With r2SCAN0, we obtain for TlMgScF₆ (F4̄3m) an energy of formation of -3.7 eV per atom.
Calculations on Cs₂TlSrBr₅ (Cmc2₁) with r²SCAN yield an energy of formation of -1.9 eV per atom.
Calculations on HfWC₂ (P6₃/mmc) with GGA-PBE yield an energy of formation of -0.5 eV per atom.
With GGA-PBE, we obtain for KAg₃Se₂ (C2/m) an energy of formation of -0.4 eV per atom.